Simulation summary

crystal & space group & system & functional & density of states within about 0.4 eV of the Fermi level [states/eV per atom] \\
\hline
Au$_{5}$Ag$_{5}$Sn$_{2}$ & No. 12 & substitutional cadmium on the gold site (Cd$_\text{Au}$) (next to 7 Ag, 3 Au and 2 Sn), 1 out of 15 & PBEsol & 0.279 \\
Hf$_{2}$TiNi$_{4}$Ge$_{4}$ & No. 71 & neutral germanium-site vacancy (V$_\text{Ge}$) (9-fold site), 33-site supercell & r2SCAN+rVV10 & 0.408 \\
La2Rh3Zn & R-3m & neutral H interstitial, 24-atom cell & r2SCAN & 0.421 \\
Hf$_{4}$S$_{4}$SeTe$_{3}$ & No. 156 & substitutional lanthanum on the hafnium site (La$_\text{Hf}$) (next to 3 S and 3 Se), 1 out of 12 & rVV10 & 0.266 \\
TiVGe & I4/mmm & neutral Ti-on-Ge antisite, 30-atom cell & r2SCAN-L & 0.706 \\
V$_{6}$Cr$_{5}$Al & No. 71 & - & AM05 & 0.939 \\
Ti$_{3}$Pt$_{2}$PdZn$_{2}$Al & No. 38 & - & r2SCAN+SOC & 0.612 \\
Cr$_{3}$Ir & No. 223 & substitutional magnesium on the iridium site (Mg$_\text{Ir}$), doped with 12.5% magnesium & AM05 & 1.268 \\